Compound & Symmetry & Theory & Remark & Energy of mixing from TaAsSe and NbAsSe in the Immm structure [meV/atom] \\
\hline
monoclinic Ta₃NbAs₄Se₄ & C2 & DFT (r2SCAN) & doubtful: the cell and its end members may not have kept one structure & -1.025 \\
monoclinic TaNbAs₂Se₂ & C2/c & r²SCAN+SOC & doubtful: the cell and its end members may not have kept one structure & -1.249 \\